DFT results

Calculations on an O atom (bonded to 1 In and 2 Ga; 2.91 Å from the defect) at interstitial H (charge -1; as H on metal; nearest metals Zn at 1.6 Å, Zn at 1.8 Å, Ga at 2.8 Å, Ga at 3.0 Å and In at 3.1 Å) in InGaZnO$_{4}$ (amorphous, quench rate = 3 K/ps) with HSE06 on r2SCAN geometries (remark: such values missed their lab check; a learned potential made the glass; usually not the lowest form at this charge) yield a nuclear quadrupole coupling constant C_Q of ¹⁷O of 4.14 MHz. Calculations on the band of the skeletal bend at N bonded to two C and Hf (mixed with the Hf-N stretch of N bonded to two C and Hf; the higher in wavenumber of 2 such; one mode per cell) at the reacting site after the step O-H* + Hf(NEtMe)4 → O-Hf(NEtMe)3* + HNEtMe on low-cristobalite SiO$_{2}$(101) (single-silanol coverage: 4.9 nm⁻²) (1.6 nm² supercell) with rev-vdW-DF2 (remark: such values missed their lab check in r2SCAN+rVV10; the product may have lower forms) yield a harmonic normal-mode frequency of 536 cm^-1.